Within r2SCAN, for the best-conducting or the mean polarisation, orthorhombic Zr3N2 in Immm, #71 (remark: above a zero of ε1 at 1.39 eV that is too damped to count) is found to have an energy of the lowest plasmon for the best-conducting or the mean polarisation of 14.76 eV.
Within r2SCAN+D4, for the best-conducting or the mean polarisation, trigonal LiY2NCl2 in P-3m1, #164 (remark: above a zero of ε1 at 0.76 eV that is too damped to count) is found to have an energy of the lowest plasmon for the best-conducting or the mean polarisation of 16.26 eV.
orthorhombic CsBa5Ta3Nb3O18 in Pmm2, #25 was studied in r2SCAN, for the best-conducting or the mean polarisation, where its energy of the lowest plasmon for the best-conducting or the mean polarisation equals 2.05 eV.
Within r2SCAN, for the best-conducting or the mean polarisation, Ta5N6 in P63/mcm (remark: above a zero of ε1 at 0.76 eV that is too damped to count) is found to have an energy of the lowest plasmon for the best-conducting or the mean polarisation of 16.97 eV.
Sc7Ti2TaN10 in P63/mmc was studied in r2SCAN, for the best-conducting or the mean polarisation, where its energy of the lowest plasmon for the best-conducting or the mean polarisation equals 0.88 eV.
Within r2SCAN, for the best-conducting or the mean polarisation, trigonal Ti3W4Si4N13 in P-3m1, #164 (remark: above a zero of ε1 at 1.33 eV that is too damped to count) is found to have an energy of the lowest plasmon for the best-conducting or the mean polarisation of 16.59 eV.
Within r2SCAN+rVV10, for the best-conducting or the mean polarisation, Y4ZrN5 in I4/m is found to have an energy of the lowest plasmon for the best-conducting or the mean polarisation of 1.62 eV.
Within r2SCAN, for the best-conducting or the mean polarisation, Sc2InS4 in Fd-3m (remark: above a zero of ε1 at 0.80 eV that is too damped to count) is found to have an energy of the lowest plasmon for the best-conducting or the mean polarisation of 18.11 eV.
Pr4InTe3 in Pm-3m was studied in r2SCAN+rVV10, for the best-conducting or the mean polarisation (remark: above a zero of ε1 at 1.73 eV that is too damped to count), where its energy of the lowest plasmon for the best-conducting or the mean polarisation equals 13.98 eV.
Within r2SCAN, for the best-conducting or the mean polarisation, monoclinic Mg2AlTi9N12 in P2/m, #10 (remark: above a zero of ε1 at 2.32 eV that is too damped to count) is found to have an energy of the lowest plasmon for the best-conducting or the mean polarisation of 19.83 eV.
Within r2SCAN, for the best-conducting or the mean polarisation, rhombohedral Sc21Zr6N26 in R-3m, #166 is found to have an energy of the lowest plasmon for the best-conducting or the mean polarisation of 1.87 eV.
Within r2SCAN, for the best-conducting or the mean polarisation, trigonal BaZr2N3 in P-3m1, #164 (remark: above a zero of ε1 at 1.69 eV that is too damped to count) is found to have an energy of the lowest plasmon for the best-conducting or the mean polarisation of 12.45 eV.